First-principles data

| Formula | Symmetry | Case | Functional | Remark | Defect formation energy [eV] |
|---|---|---|---|---|---|
| monoclinic In5Ga2P3Sb4 | Cm | V_Ga (q = 0) center (site 2 of 2), 42-atom cell, chemical potentials of the pure elements | PET-OMat-S (machine-learned potential) | - | 1.35 |
| tetragonal MgTiPd | P4/nmm | V_Ti (q = 0) center, 54-atom cell, chemical potentials of the pure elements | DFT-PBEsol | doubtful | 3.39 |
| cubic MnFeAl2 | Fm-3m | V_Al (q = 0) center, 32-atom cell, chemical potentials of the pure elements | DFT-r2SCAN | doubtful: the cell may not be fully relaxed | 0.59 |
| SnWMoS6 | - | V_S (q = 0) center (next to 1 Sn and 2 W) in a sheet, 27-atom cell, chemical potentials of the pure elements | LAK | doubtful: it includes the strain energy of another functional's geometry | 2.10 |
| tetragonal MgAl2Se4 | P-42m | Se_Mg (q = 0) center, 28-atom cell, chemical potentials of the pure elements | SevenNet-0 (machine-learned potential) | doubtful | 3.26 |
| triclinic Pb6STe5 | P-1 | Cu_i (q = 0) center, 24-atom cell, chemical potentials of the pure elements | DFT-r2SCAN | - | 1.33 |
| trigonal ZrPtSe2Te2 | P3m1 | V_Zr (q = 0) center (next to 6 Se), 36-atom cell, chemical potentials of the pure elements | OFR2 | doubtful: it includes the strain energy of another functional's geometry | 6.08 |
| Heusler HfCu2Al | Fm-3m | neutral Cu-on-Al antisite, 32-atom cell, from the pure elements | GAM | - | 0.62 |
| tetragonal TiV5Sb2 | P-4m2 | Vac_V (q = 0) center (site 1 of 2), 32-atom cell, chemical potentials of the pure elements | DFT (LDA) | doubtful: it includes the strain energy of another functional's geometry | 1.68 |
| tetragonal Fe2Co3 | I4/mmm | V_Fe (q = 0) center, supercell size: 25 atoms, chemical potential limit: Fe-rich | SevenNet-0 (machine-learned potential) | doubtful: it relaxed to a cell whose proportions differ from the given one's by over 8% | 1.77 |
| rhombohedral ScBiRu2O6 | R3 | O_i (q = 0) center, 30-atom cell, chemical potentials of the pure elements | DFT (LDA) | doubtful: it includes the strain energy of another functional's geometry | -1.40 |
| hexagonal Sr2Zn2Sb2O | P6_3/mmc | V_Sr (q = 0) center (3-fold site), 42-atom cell, chemical potentials of the pure elements | r2SCAN+D3(BJ)-ATM | - | 5.22 |